Computed values

Crystal  Case  Functional  Remark  Occupied Kohn-Sham level of H relative to the CBM, charge state -1 [eV]
interstitial H in amorphous In-Si-Zn oxide (In:Si:Zn = 3:1:2)  mean over sites  HISS  a learned potential made the glass; leaves out levels buried in the valence band, so may be too shallow  -2.86
amorphous indium tantalum oxide (In:Ta = 5:1 in atomic ratio) with interstitial hydrogen  per-site values, averaged  r²SCAN  a learned potential made the glass; probably too shallow; leaves out levels buried in the valence band, so may be too shallow  -1.45